DFT results

crystal & symmetry & system & method & remark & activation energy of diffusion at a fixed vacancy concentration [eV] \\
\hline
tantalum nitride & P-6m2, #187 & Hf diffusion by exchange with a vacancy, on Ta's site, paired with a vacancy of Ta & PBEsol on r2SCAN geometries & the same calculation in r2SCAN missed its lab check & 3.55 \\
titanium nitride & Fm-3m, #225 & Be diffusion by exchange with a vacancy, on N's site, paired with a vacancy of N & DFT (r2SCAN) & this method missed its lab check & 2.38 \\